DFT results

compound; space group; case; functional; result
barium silver zirconium telluride (BaAg2ZrTe4); #35; +1% uniaxial strain along [100]; DFT (PBE); "longest distance from Zr to its first shell of neighbours 2.770 Å; mean transverse strain -0.380 %"
RuNbO4; Cmmm; at 5 GPa; DFT (PBEsol); net magnetic moment 0.00 μB per atom
Zr4Sn2CN; P-3m1; -; PET-OMat-S (machine-learned potential); formation energy -1.01 eV per atom
Co5Ni2SiGe3; P-6m2; at 12 GPa; r2SCAN meta-GGA; net magnetic moment 0.33 μB per atom
Ti3Mo3Al4 intermetallic; #38; -; DFT (PBEsol); "density 5.780 g/cm³; mean distance to the nearest neighbour 2.536 Å; lattice constant a 3.344 Å; lattice constant b 9.621 Å; lattice constant c 9.631 Å; mean distance from the Al site to its 9 nearest neighbours 2.616 Å"
barium selenide (BaSe); #225; on the lattice of BaTe; DFT (PBE); static dielectric constant 29.4
Bi2STe2; -; free-standing 2D crystal, +1% biaxial strain in its plane; PBE+D4; "hole mass (harmonic mean over directions) 0.346 m_e; energy relative to the unstrained cell 1.499 meV/atom; mean in-plane stress, positive in tension 0.811 N/m"
Sc3Zr2Co; P63/mmc; -; DFT (PBE); formation energy 0.00 eV per atom